First-principles data

When a (100)-oriented surface of zirconium orthogermanate in I-4m2 (3.9 Å film) is calculated with HSE06@PBE, the ionization potential is 8.99 eV. We ran PW91 on a (101)-oriented surface of φ-AgIn2 (13.4 Å film) (remark: doubtful) and found that its density of states within about 0.2 eV of the Fermi level is 0.429 states/eV per atom.